According to PBEsol ΔSCF on r2SCAN+rVV10 geometries, a Cl atom (bonded to 3 Co of the surface) of reacted SiHCl3 (split into Cl2Si (on Co), H (on Co) and Cl (on Co)) on bare Co(0001) (coverage 1.19 per nm²) (remark: not checked against measurements; other products may be lower) has a BE(Cl 2p3/2) + Φ(adsorbate-free surface) − BE(Cl 2p3/2, Cl bonded to Si in SiHCl3 gas) of -2.81 eV.

According to PBEsol ΔSCF on r2SCAN+rVV10 geometries, a Cl atom (in Cl3Hf; bonded to Hf; one of 3 alike) of the adsorbed product of the step HfCl4 → HfCl3* + Cl* on bare GaAs(110) (coverage 0.74 per nm²) (remark: not checked against measurements; the product may have lower forms) has a ΔBE(Cl 2p3/2) vs. Cl bonded to Hf in HfCl4(g) of -1.44 eV.